DFT results

GGA-PBE predicts that hexagonal AuCuSe4V2 (P-6m2) (15 GPa) has a volume per atom of 16.5 Å³ per atom.
GGA-PBE predicts that orthorhombic NiRuSi2 (Pmc2_1) has a volume per atom of 13.0 Å³ per atom.